r2SCAN+U gives CoMnFeO4 (P4122) a total magnetic moment per atom of 0.86 μB/atom.
r²SCAN gives La2Pt4AgAl3 (P-4m2) a width of the energy range where the principal components of Re ε differ in sign of 0.00 eV and an avg. Im ε_inter for λ from 800 to 2500 nm of 40.
r²SCAN predicts that Rh3In2Sn (No. 164) has a Rh–Sn nearest-neighbor distance of 2.76 Å and a Rh–In nearest-neighbor distance of 2.77 Å.
r2SCAN+rVV10 gives Rb2LiEuBr6 (No. 225) an average Bader volume per Rb atom of 31.5 Å^3, an average Bader volume per Li atom of 3.7 Å^3, an average Bader volume per Eu atom of 17.4 Å^3 and an average Bader volume per Br atom of 40.6 Å^3.
r²SCAN predicts that ScNi5Ge2 (Immm) has a magnitude of the Ge quadrupole coupling constant of 32.0 MHz and a highest Ge NQR frequency of 5.32 MHz.
r²SCAN predicts that K3Y2HfS6 (No. 12) has an ε2 at 3 eV excluding the intraband (Drude) term of 0.48 and an ε2 at 5 eV excluding the intraband (Drude) term of 3.7.
r²SCAN gives HfZrAl2 (Amm2) an average Bader charge of Hf of 0.87 e, an average Bader charge of Zr of 1.01 e and an average Bader charge of Al of -0.94 e.
r2SCAN+U predicts that SrNi2(AsO4)2·2H2O (No. 12) has a formation enthalpy of -1.61 eV/atom.